Computed values

[DFT-r2SCAN] IrIn3 (010) surface (No. 62), terminated by In over IrIn: surface energy = 0.9 J/m2